Simulation summary

Calculations on In4Al2Sb3As3 [Pmm2, no. 25] with PBE+D3 yield a volume per atom of 30.3 A^3/atom.